First-principles data

With HSE06 + SOC, we obtain for electron carriers in MgRuSn4 (space group I4/mcm, no. 140) a maximum power factor per unit relaxation time (PF/τ) at 300 K of 6.3 ×10¹⁰ W/(m K² s), a maximum power factor per unit relaxation time (PF/τ) at 600 K of 6.2 ×10¹⁰ W/(m K² s) and a maximum power factor per unit relaxation time (PF/τ) at 900 K of 4.4 ×10¹⁰ W/(m K² s).